* Ga₅PAs₃Sb (R3m), +1.5% [11-20] uniaxial strain: GGA-PBEsol lowest optical phonon at the zone centre (negative if imaginary) 37.48 cm⁻¹
* Ba₂CaF₆ (Immm): GGA-PBEsol lowest optical phonon at the zone centre (negative if imaginary) 83.27 cm⁻¹, mean electronic relative permittivity 2.411, long-wavelength refractive index (mean over directions) 1.553